Computed values

AlS (space group R3m); HSE06+D3; volume per atom: 20.9 Å^3/atom
Ag2HgSiSe4 (space group No. 82); DD-r²SCANH with spin-orbit coupling; computed Eg: 1.37 eV
Hg3BeSe4 (space group No. 121), Fe_i defect; r²SCAN+rVV10 (remark: may include the filling of a band); binding energy (BE) of one additional Fe atom: -1.82 eV
PbBi2TeSe3 (space group No. 11); HSE06; computed smallest direct gap: 1.15 eV
BeZnGe2As4(100) (space group No. 82); r2SCAN; r2SCAN-calculated energy of nondissociative adsorption of H2: -0.07 eV
Mg4HgCd8Zn3Te16 (space group No. 82); HSEsol; computed band gap in the presence of spin-orbit coupling: 1.60 eV; mass per unit volume: 5.48 g/cc; energy above the convex hull of competing phases: 8 meV per atom
Sc3SbTe2 (space group Cmcm), (100) surface; r²SCAN+rVV10; surface formation energy: 0.88 J/m^2
InGa2P3 (space group No. 9); r2SCAN; volume per atom: 21.9 Å^3/atom